DFT results

hybrid DFT (HSE06) run on Rb2TeAt6 (I4/m) finished: formation energy = -1.07 eV/atom
DFT (LDA) run on CaAg2Se2 (P-3m1) (remark: doubtful: it includes the strain energy of another functional's geometry) finished: formation energy = -0.81 eV/atom
DFT (r2SCAN) run on Ru6RhAl7 (P4/mmm) finished: formation energy = -0.79 eV/atom
DFT (PBEsol) run on Ag8AlGa3 (Cm) finished: formation energy = -0.05 eV/atom
MACE-MPA-0 (machine-learned potential) run on Hf2MoPtSi2 (Pmc21) finished: formation energy = -0.88 eV/atom
hybrid DFT (HSE06) run on Sn2SiSe2S2 (Cm) finished: formation energy = -0.47 eV/atom
SevenNet-0 (machine-learned potential) run on AgCuF6 (R-3) finished: formation energy = -1.14 eV/atom
SG4 run on IrPTe (P213) (remark: doubtful: it includes the strain energy of another functional's geometry) finished: formation energy = -0.57 eV/atom
r2SCAN+rVV10 run on Cs2RbCrF6 (Fm-3m) finished: formation energy = -3.20 eV/atom
DFT (PBEsol) run on NiAu2Sn4 (C2/m) finished: formation energy = -0.23 eV/atom
DFT (r2SCAN) run on CdPbHg6Se8 (Pm) finished: formation energy = -0.31 eV/atom
DFT (r2SCAN) run on K2MnI5Cl (I4mm) finished: formation energy = -1.23 eV/atom